CCSD(T)//PBE0-D3(BJ) run on gas-phase reaction SiH3(NiPr2) → SiH3(NHiPr) + propene (remark: not checked against measurements) finished: reaction enthalpy at 298 K = 60.8 kJ/mol